DFT results

crystal & system & theory & remark & classical capture barrier from the configuration-coordinate curves (hole capture at charge -3) [eV] & Marcus capture barrier (hole capture at charge -3) [eV] \\
\hline
monoclinic hafnium oxide & $\mathrm{Pd_{Hf}}$ center, M$_{tot}$ = 0 μ_B at q = -2, M$_{tot}$ = 1 μ_B at q = -3 & DFT-r2SCAN & the host also self-traps holes; such barriers missed their lab check, and real ones can be far lower & 1.61 & 1.38 \\